DFT results

Formula; Space group; Theory; Result
Br3ClCo2; No. 25; r2SCAN+U+rVV10; magnetic moment 0.00 μB per atom
Ba3HfNb4O15; No. 100; DFT-r2SCAN; mean atomic volume 14.1 Å³/atom
CaTeO4; P21/c; DFT-r2SCAN; "B/G 1.67; longitudinal wave velocity 6.43 km/s; v_t 3.71 km/s; average acoustic velocity 4.12 km/s; T_Debye 523 K; minimal lattice thermal conductivity (k_min) 1.4 W m-1 K-1"
Br6Pb2Sr; No. 166; r2SCAN+rVV10; "E above hull 49 meV/atom; cohesive energy (E_coh) 3.36 eV atom⁻¹; ρ 5.10 g/cm^3; DFT+SOC formation energy -1.397 eV atom⁻¹"
GaMn2Se8V2; No. 44; DFT-r2SCAN; "11 component of the elastic stiffness tensor in Voigt notation 99.3 GPa; 12 component of the elastic stiffness tensor in Voigt notation 21.9 GPa; 13 component of the elastic stiffness tensor in Voigt notation 32.7 GPa; 22 component of the elastic stiffness tensor in Voigt notation 98.5 GPa; 23 component of the elastic stiffness tensor in Voigt notation 37.4 GPa; 33 component of the elastic stiffness tensor in Voigt notation 75.6 GPa"
La8In2Sn; Immm; DFT-r2SCAN; "5p orbital population per In atom (occupied states) 2.2; In 5p-band center vs. E_F (occupied states) -1.33 eV; 5s orbital population per Sn atom (occupied states) 1.3; Sn 5s-band center vs. E_F (occupied states) -7.15 eV; 5p orbital population per Sn atom (occupied states) 2.8; Sn 5p-band center vs. E_F (occupied states) -1.97 eV"
AuNb2Pd; No. 123; DFT-r2SCAN; "bare plasma frequency ω_pl 6.24 eV; square root of the mean-square Fermi velocity 6.30 ×10⁵ m/s; λ × ρ_0 8.48 ×10⁻¹⁶ Ω m²; lowest free-carrier plasma energy 5.46 eV; highest plasma frequency ω_p in any direction 6.59 eV; resistivity scaling figure of merit ρλ for the best axis 7.40 ×10⁻¹⁶ Ω m²"
SnZn12; No. 139; DFT-r2SCAN; enthalpy of formation 0.08 eV atom⁻¹
O4VZr; No. 13; r2SCAN+U shifted to the HSE06 gap; "long-wavelength limit of the optical refractive index n_∞ 2.29; clamped-ion dielectric permittivity ε(∞) 5.23; refractive index at a wavelength of 589 nm 2.36; static electronic birefringence 0.133; optical birefringence at 589 nm 0.146; reciprocal dispersive power 23"
Pd7Sb2Te2Zn; No. 139; DFT-r2SCAN; product of resistivity and electron mean free path along the least favourable axis 46.1 ×10⁻¹⁶ Ω m²
Cs2OS2Sn; No. 12; DFT-r2SCAN; r²SCAN energy gap without spin-orbit interaction 2.84 eV
CoI4Rb2; No. 11; r2SCAN+U+rVV10; E(VB) − E(VB−1) in the spin channel of the valence-band maximum 0.00 eV
Rh2Y4Zn; No. 123; DFT-r2SCAN; "unscreened free-electron (Drude) plasma energy 4.02 eV; smallest eigenvalue of the unscreened plasma frequency tensor 3.83 eV; lowest volume plasmon energy E_p 11.23 eV; localized surface plasmon resonance quality factor −ε_1/ε_2 at 633 nm 0.50; solar absorptance α_s (opaque) 43 %; VLT (10 nm film) 47 %"
Ca2GeO4; Pnma; r2SCAN + SOC; r²SCAN energy gap with spin-orbit interaction 4.32 eV
AgMgPd; No. 194; DFT-r2SCAN; "NN Mg–Pd separation 2.63 angstrom; d_NN(Ag–Ag) 2.75 angstrom"
Fe6GaN2Ni; No. 225; DFT-r2SCAN; "interband ε_2 at 0.5 eV 59; interband ε_2 at 0.75 eV 43; interband ε_2 at 1 eV 30; interband ε_2 at 1.25 eV 18; interband ε_2 at 1.5 eV 22; interband ε_2 at 2 eV 15"